Calculations on MnCr2 (No. 63) with MEAM (force field) yield an average volume per atom of 12.2 Å^3/atom.

With SevenNet-l3i5+D3(BJ) (machine-learned potential), we obtain for Al3B3As4Sb2 (No. 156) (+0.75% biaxial strain in the (0001) plane) an average volume per atom of 19.3 Å^3/atom.

Calculations on CuNiIrBa (No. 160) (-0.8% biaxial strain in the (0001) plane) with DFT (PBEsol) yield an average volume per atom of 20.2 Å^3/atom.

Calculations on PtCo5 (No. 65) with EAM (force field) yield an average volume per atom of 11.6 Å^3/atom.